Computed values

At the DFT (LDA) level, Br2 F1 Na1 (P4/mmm) shows a volume of 21.8 Å³ per atom.